Simulation summary

At the PBEsol level, Cs$_2$Pb$_2$I$_3$ClBr$_2$ (Fmmm) shows a theoretical density of 4.787 g/cc, a mean distance to the closest neighbouring atom of 3.203 Å, a cell parameter a of 11.72 Å, a cell parameter along the b axis of 11.87 Å, a lattice parameter c of 12.53 Å and a Cl–neighbour distance averaged over the 2 closest atoms of 2.808 Å.